First-principles data

At the r2SCAN level, a Zn atom (bonded to 4 O; 3.51 Å from the defect) at an O vacancy with one H 2.2 Å away (charge -1; as H on metal; the missing O was bonded to 2 Ga and 1 Zn; the metals nearest to the vacant site are Ga at 1.6 Å, Ga at 1.6 Å, Zn at 2.1 Å, Ga at 3.2 Å and Zn at 3.4 Å) in amorphous InGaZnO4 cooled from the melt at 3 K/ps (remark: not checked against measurements; a learned potential made the glass; metals trap two of the electrons, and in HSE06 such forms are almost never as stable as charge +1; without the cell's charged background, about 0.2 eV higher per unit of positive charge; with the core hole its sign may differ) shows a ΔE_B(Zn 1s, initial state) with respect to the pristine-film Zn average of -0.09 eV and a Zn 1s binding energy shift in the initial-state approximation, relative to the same atom without the defect of -0.08 eV.

At the r2SCAN level, a Zn atom (bonded to 3 O and 1 H; to 4 O without the defect; 1.75 Å from the defect) at an O vacancy holding one H (charge +1; as H on metal; the missing O was bonded to 1 Ga and 2 Zn; nearest metals Ga at 1.8 Å, Zn at 1.9 Å, Zn at 2.6 Å, Zn at 3.4 Å and Ga at 3.4 Å) in a-Ga-Zn-O (cation ratio Ga:Zn = 1:2) (remark: not checked against measurements; a learned potential made the glass; without the cell's charged background, about 0.2 eV higher per unit of positive charge; with the core hole its sign may differ) shows a ΔE_B(Zn 1s, initial state) with respect to the pristine-film Zn average of 0.77 eV and a Zn 1s binding energy shift in the initial-state approximation, relative to the same atom without the defect of 0.86 eV.

At the r2SCAN level, a Zn atom (bonded to 3 O and 1 H; to 4 O without the defect; 1.73 Å from the defect) at an O vacancy holding one H (charge +1; as H on metal; the missing O was bonded to 1 In and 3 Zn; nearest metals Zn at 2.1 Å, Zn at 2.2 Å, Zn at 2.4 Å, In at 2.4 Å and Zn at 3.1 Å) in a-In-Zn-O (cation ratio In:Zn = 1:5) (remark: not checked against measurements; a learned potential made the glass; without the cell's charged background, about 0.2 eV higher per unit of positive charge; with the core hole its sign may differ) shows a ΔE_B(Zn 1s, initial state) with respect to the pristine-film Zn average of 0.47 eV and a Zn 1s binding energy shift in the initial-state approximation, relative to the same atom without the defect of 0.42 eV.

At the r2SCAN level, a Zn atom (bonded to 4 O; 3.88 Å from the defect) at interstitial H (charge -1; as a hydroxyl; nearest metals Zn at 2.6 Å, Zn at 2.7 Å, In at 2.7 Å, Ga at 3.0 Å and Zn at 3.2 Å) in amorphous indium gallium zinc oxide with an atomic ratio of In:Ga:Zn = 2:1:2 (remark: not checked against measurements; a learned potential made the glass; it may ionize in a larger cell; metals trap two of the electrons, and in HSE06 such forms are almost never as stable as charge +1; includes a lasting rearrangement of the glass; without the cell's charged background, about 0.2 eV higher per unit of positive charge; with the core hole its sign may differ) shows a ΔE_B(Zn 1s, initial state) with respect to the pristine-film Zn average of 0.50 eV and a Zn 1s binding energy shift in the initial-state approximation, relative to the same atom without the defect of 0.23 eV.

At the r2SCAN level, a Zn atom (bonded to 5 O; 3.56 Å from the defect) at an O vacancy (charge 0; the missing O was bonded to 1 In, 2 Ga and 1 Zn; nearest metals In at 1.6 Å, Ga at 2.0 Å, Zn at 2.1 Å, Ga at 2.2 Å and Zn at 3.6 Å) in amorphous In-Ga-Zn oxide (In:Ga:Zn = 1:3:2) (remark: not checked against measurements; a learned potential made the glass; with the core hole its sign may differ) shows a ΔE_B(Zn 1s, initial state) with respect to the pristine-film Zn average of 0.12 eV and a Zn 1s binding energy shift in the initial-state approximation, relative to the same atom without the defect of -0.01 eV.

At the r2SCAN level, a Zn atom (bonded to 4 O; 3.17 Å from the defect) at an O vacancy holding one H (charge -1; as H on metal; the missing O was bonded to 2 Ga and 1 Zn; nearest metals Ga at 1.4 Å, Ga at 1.6 Å, Zn at 1.7 Å, Zn at 3.2 Å and Zn at 3.3 Å) in a-Ga-Zn-O (cation ratio Ga:Zn = 1:5) (remark: not checked against measurements; a learned potential made the glass; it may ionize in a larger cell; metals trap two of the electrons, and in HSE06 such forms are almost never as stable as charge +1; without the cell's charged background, about 0.2 eV higher per unit of positive charge; with the core hole its sign may differ) shows a ΔE_B(Zn 1s, initial state) with respect to the pristine-film Zn average of -0.17 eV and a Zn 1s binding energy shift in the initial-state approximation, relative to the same atom without the defect of -0.02 eV.

According to r2SCAN, a Zn atom (bonded to 4 O; 3.41 Å from the defect) at an O vacancy (charge +2; the missing O was bonded to 2 Ga and 1 Zn; nearest metals Zn at 2.2 Å, Ga at 2.9 Å, Ga at 3.4 Å, Ga at 3.4 Å and Zn at 3.4 Å) in amorphous Ga-Zn oxide (Ga:Zn = 2:1) (remark: not checked against measurements; a learned potential made the glass; includes a lasting rearrangement of the glass; without the cell's charged background, about 0.2 eV higher per unit of positive charge; with the core hole its sign may differ) has a ΔE_B(Zn 1s, initial state) with respect to the pristine-film Zn average of -0.57 eV and a Zn 1s binding energy shift in the initial-state approximation, relative to the same atom without the defect of 0.02 eV.

According to r2SCAN, a Zn atom (bonded to 4 O; 3.70 Å from the defect) at an O vacancy with one H 2.5 Å away (charge -1; as H on metal; the missing O was bonded to 1 Ga and 2 Zn; the metals nearest to the vacant site are Zn at 1.3 Å, Ga at 1.7 Å, Ga at 2.8 Å, Zn at 2.9 Å and Zn at 3.4 Å) in amorphous indium gallium zinc oxide with an atomic ratio of In:Ga:Zn = 1:3:6 (remark: not checked against measurements; a learned potential made the glass; metals trap two of the electrons, and in HSE06 such forms are almost never as stable as charge +1; without the cell's charged background, about 0.2 eV higher per unit of positive charge; with the core hole its sign may differ) has a ΔE_B(Zn 1s, initial state) with respect to the pristine-film Zn average of -0.07 eV and a Zn 1s binding energy shift in the initial-state approximation, relative to the same atom without the defect of -0.25 eV.

According to r2SCAN, a Zn atom (bonded to 4 O; 3.18 Å from the defect) at an O vacancy (charge 0; the missing O was bonded to 2 In, 1 Ga and 1 Zn; nearest metals In at 2.3 Å, In at 2.4 Å, Zn at 2.5 Å, Ga at 3.0 Å and Zn at 3.2 Å) in amorphous In-Ga-Zn oxide (In:Ga:Zn = 2:1:3) (remark: not checked against measurements; a learned potential made the glass; with the core hole its sign may differ) has a ΔE_B(Zn 1s, initial state) with respect to the pristine-film Zn average of 0.51 eV and a Zn 1s binding energy shift in the initial-state approximation, relative to the same atom without the defect of 0.21 eV.

According to r2SCAN, a Zn atom (bonded to 4 O; 3.29 Å from the defect) at interstitial H (charge -1; as a hydroxyl; nearest metals Zn at 2.5 Å, Zn at 2.5 Å, Zn at 2.5 Å, Zn at 2.8 Å and Ga at 3.2 Å) in amorphous indium gallium zinc oxide with an atomic ratio of In:Ga:Zn = 1:1:4 (remark: not checked against measurements; a learned potential made the glass; it may ionize in a larger cell; metals trap two of the electrons, and in HSE06 such forms are almost never as stable as charge +1; without the cell's charged background, about 0.2 eV higher per unit of positive charge; with the core hole its sign may differ) has a ΔE_B(Zn 1s, initial state) with respect to the pristine-film Zn average of -0.06 eV and a Zn 1s binding energy shift in the initial-state approximation, relative to the same atom without the defect of 0.13 eV.

According to r2SCAN, a Zn atom (bonded to 4 O; to 5 O without the defect; 2.64 Å from the defect) at interstitial H (charge -1; as H on metal; nearest metals In at 1.8 Å, In at 1.9 Å, Zn at 2.6 Å, In at 3.2 Å and Zn at 3.5 Å) in a-In-Zn-O (cation ratio In:Zn = 2:1) (remark: not checked against measurements; a learned potential made the glass; usually not the lowest form at this charge; without the cell's charged background, about 0.2 eV higher per unit of positive charge; with the core hole its sign may differ) has a ΔE_B(Zn 1s, initial state) with respect to the pristine-film Zn average of 0.55 eV and a Zn 1s binding energy shift in the initial-state approximation, relative to the same atom without the defect of 0.39 eV.

According to r2SCAN, a Zn atom (bonded to 4 O; 2.59 Å from the defect) at an O vacancy holding two H (charge 0; as two H on metals; the missing O was bonded to 3 In; nearest metals In at 1.9 Å, In at 2.3 Å, In at 2.4 Å, Zn at 3.2 Å and Zn at 3.3 Å) in a-In-Zn-O (cation ratio In:Zn = 1:1) (remark: not checked against measurements; a learned potential made the glass; includes a lasting rearrangement of the glass; with the core hole its sign may differ) has a ΔE_B(Zn 1s, initial state) with respect to the pristine-film Zn average of 0.01 eV and a Zn 1s binding energy shift in the initial-state approximation, relative to the same atom without the defect of -0.24 eV.

According to r2SCAN, a Zn atom (with a share of the trapped electrons; neighbours O at 1.88, 2.09 and 2.23 Å; nearest metal Ga at 2.34 Å; 1.87 Å from the defect) at an O vacancy (charge 0; the missing O was bonded to 2 Ga and 1 Zn; nearest metals Ga at 1.4 Å, Zn at 1.9 Å, Ga at 2.0 Å, Ga at 3.3 Å and Ga at 3.4 Å) in a-Ga-Zn-O (cation ratio Ga:Zn = 1:1) (remark: not checked against measurements; a learned potential made the glass; with the core hole its sign may differ) has a ΔE_B(Zn 1s, initial state) with respect to the pristine-film Zn average of 0.38 eV and a Zn 1s binding energy shift in the initial-state approximation, relative to the same atom without the defect of 0.34 eV.

According to r2SCAN, a Zn atom (bonded to 4 O; 3.62 Å from the defect) at an O vacancy holding one H (charge -1; as H on metal; the missing O was bonded to 2 In and 1 Ga; nearest metals In at 1.8 Å, In at 1.8 Å, Ga at 2.1 Å, In at 3.1 Å and Ga at 3.2 Å) in amorphous indium gallium zinc oxide with an atomic ratio of In:Ga:Zn = 4:2:3 (remark: not checked against measurements; a learned potential made the glass; it may ionize in a larger cell; metals trap two of the electrons, and in HSE06 such forms are almost never as stable as charge +1; without the cell's charged background, about 0.2 eV higher per unit of positive charge; with the core hole its sign may differ) has a ΔE_B(Zn 1s, initial state) with respect to the pristine-film Zn average of -0.28 eV and a Zn 1s binding energy shift in the initial-state approximation, relative to the same atom without the defect of -0.11 eV.

According to r2SCAN, a Zn atom (bonded to 4 O; 2.80 Å from the defect) at an O vacancy (charge +2; the missing O was bonded to 1 In and 2 Ga; nearest metals In at 2.4 Å, Ga at 2.4 Å, Zn at 2.7 Å, Zn at 2.8 Å and Zn at 3.0 Å) in amorphous indium gallium zinc oxide with an atomic ratio of In:Ga:Zn = 1:2:1 (remark: not checked against measurements; a learned potential made the glass; without the cell's charged background, about 0.2 eV higher per unit of positive charge; with the core hole its sign may differ) has a ΔE_B(Zn 1s, initial state) with respect to the pristine-film Zn average of 0.15 eV and a Zn 1s binding energy shift in the initial-state approximation, relative to the same atom without the defect of -0.07 eV.

At the r2SCAN level, a Zn atom (bonded to 5 O; 2.45 Å from the defect) at interstitial H (charge +1; as a hydroxyl; nearest metals Zn at 2.5 Å, Zn at 2.6 Å, Zn at 2.6 Å, Zn at 2.7 Å and Zn at 2.9 Å) in a-In-Zn-O (cation ratio In:Zn = 1:2) (remark: not checked against measurements; a learned potential made the glass; without the cell's charged background, about 0.2 eV higher per unit of positive charge; with the core hole its sign may differ) shows a ΔE_B(Zn 1s, initial state) with respect to the pristine-film Zn average of 0.03 eV and a Zn 1s binding energy shift in the initial-state approximation, relative to the same atom without the defect of 0.10 eV.